Computed values

Task: estimate the r2SCAN+rVV10 result for oxygen-doped wurtzite GaN (6.25% of the anion sites) with 2.08% compensating cation vacancies (variable-cell relaxation to zero stress, Ga47N45O3 supercell).
Answer: V per cation 22.59 Å³, c/a lattice parameter ratio 1.626 and average internal structural parameter u 0.3772

Q: What does r2SCAN+rVV10 give for Ce-substituted Pca2₁ Hf0.5Zr0.5O2, 3.12% of cation sites (zero pressure, single Zr16Hf15CeO64 SQS realization, uniform (no nucleation or domain walls) switching via Pbcm with through-plane O displacement past the cations)?
A: The volume per cation at the transition state is 32.91 Å³ and the calculated energy band gap (at the transition state) is 2.5 eV.

Q: What does r2SCAN+rVV10 give for ZrO2:Ca (6.25 cat%) in the monoclinic P21/c phase with compensating V_O on 3.12% of sites (polar-phase (111) in-plane lattice, ε∥ = +2%, this phase in its lowest-energy epitaxial orientation, single quasirandom Zr30Ca2O62 supercell)?
A: The V per cation is 34.37 Å³ and the mean in-plane stress (tensile positive) is -1.6 GPa.

Task: estimate the r2SCAN+rVV10 result for Er-doped polar orthorhombic HfO2 (Pca2₁) with Er on 6.25% of cation sites and charge-compensating vacancies on 1.56% of O sites (zero pressure, single Hf30Er2O63 SQS realization, uniform (no nucleation or domain walls) switching via Pbcm with through-plane O displacement past the cations) (remark: 4f levels left out).
Answer: volume per cation at the transition state 32.72 Å³ and calculated energy band gap (at the transition state) 3.7 eV

Q: What does r2SCAN+rVV10 give for monoclinic Hf0.5Zr0.5O2 (P21/c) alloyed with Si at 6.25% of the metal sites (polar-phase (111) in-plane lattice, ε∥ = -2%, this phase in its lowest-energy epitaxial orientation, single quasirandom Hf15Zr15Si2O64 supercell) (remark: the monoclinic phase is strongly distorted)?
A: The V per cation is 34.27 Å³ and the mean in-plane stress (tensile positive) is -1.3 GPa.

Q: What does r2SCAN+rVV10 give for Ga-doped polar orthorhombic Hf0.5Zr0.5O2 (Pca2₁) with Ga on 6.25% of cation sites and charge-compensating vacancies on 1.56% of O sites ((111) film, +1% biaxial strain, one Hf15Zr15Ga2O63 SQS, lowest-barrier unconstrained switching path found, 32 f.u.)?
A: The volume per cation at the transition state is 33.77 Å³ and the calculated energy band gap (at the transition state) is 4.1 eV.

Q: What does r2SCAN+rVV10 give for polar orthorhombic (Pca21) ZrO2 with Ba on 3.12% of the cation sites and compensating vacancies on 1.56% of the O sites ((111) film at -1% biaxial strain, one quasi-random Zr31BaO63 cell)?
A: The V per cation is 33.79 Å³, the mean polar shift of the anions from ideal fluorite positions is 0.301 Å and the mean in-plane stress (tensile positive) is -3.9 GPa.

Task: estimate the r2SCAN+rVV10 result for AlN in the flat-layer P6_3/mmc-type hexagonal structure (planarity imposed), with Zn on 4.17% and Ti on 4.17% of cation sites (0 GPa, Al44Zn2Ti2N48 quasirandom supercell, single configuration).
Answer: V per cation 19.66 Å³ and c/a lattice parameter ratio 1.261

Task: estimate the r2SCAN+rVV10 result for Sn-doped antipolar orthorhombic Pbca HfO2 with 3.12% of the cation sites occupied by Sn (0 GPa, Hf31SnO64 quasirandom supercell, single configuration).
Answer: V per cation 32.87 Å³

Q: What does r2SCAN+rVV10 give for polar orthorhombic (Pca21) ZrO2 with Bi on 18.8% of the cation sites and compensating vacancies on 4.69% of the O sites (stress-free, one quasi-random Zr26Bi6O61 cell) (remark: a more distorted form of the stress-free polar phase is lower)?
A: The V per cation is 35.53 Å³ and the mean polar shift of the anions from ideal fluorite positions is 0.248 Å.

Task: estimate the r2SCAN+rVV10 result for Nb/N co-doped HfO2 (antipolar o-phase, Pbca, 6.25% Nb on cation sites, 3.12% N on anion sites) (0 GPa, Hf30Nb2O62N2 quasirandom supercell, single configuration).
Answer: V per cation 32.78 Å³

Q: What does r2SCAN+rVV10 give for Ce:HfO2 in the non-polar Pbcn phase, 9.38% Ce on cation sites (0 GPa, Hf29Ce3O64 quasirandom supercell, single configuration)?
A: The V per cation is 36.85 Å³.

Task: estimate the r2SCAN+rVV10 result for Sc-doped polar orthorhombic Hf0.5Zr0.5O2 (Pca2₁) with Sc on 6.25% of cation sites and charge-compensating vacancies on 1.56% of O sites ((001) film, 0% biaxial strain, one Hf15Zr15Sc2O63 SQS, lowest-barrier unconstrained switching path found, 32 f.u.).
Answer: volume per cation at the transition state 33.58 Å³ and calculated energy band gap (at the transition state) 4.1 eV

Task: estimate the r2SCAN+rVV10 result for antipolar orthorhombic Pbca HfO2 (polar-phase (111) in-plane lattice, ε∥ = 0%, this phase in its lowest-energy epitaxial orientation).
Answer: V per cation 32.97 Å³ and mean in-plane stress (tensile positive) 1.0 GPa

Task: estimate the r2SCAN+rVV10 result for La-doped polar orthorhombic Hf0.5Zr0.5O2 (Pca2₁) with La on 6.25% of cation sites and charge-compensating vacancies on 1.56% of O sites ((001) film, -2% biaxial strain, one Hf15Zr15La2O63 SQS, lowest-barrier unconstrained switching path found, 32 f.u.).
Answer: volume per cation at the transition state 33.16 Å³ and calculated energy band gap (at the transition state) 4.2 eV

Task: estimate the r2SCAN+rVV10 result for Hf-substituted Al0.67Sc0.33N in the rocksalt structure (cation-site occupancy: 6.25% Hf, 2.08% compensating vacancies) (0 GPa, Al28Sc16Hf3N48 quasirandom supercell, single configuration).
Answer: V per cation 19.26 Å³